Computed values

compound & method & remark & result \\
\hline
melt-quenched amorphous Al$_{26}$La$_{8.4}$B$_{5.6}$O$_{60}$ & r2SCAN with HSE06's shift & a learned potential made the glass & index of refraction at 633 nm 1.746 \\
melt-quenched amorphous Hf$_{23.3}$Mg$_{8.1}$Al$_{5.5}$O$_{63}$ & r2SCAN with HSE06's shift & a learned potential made the glass & theoretical optical band gap (Tauc) 5.70 eV; index of refraction at 633 nm 1.992 \\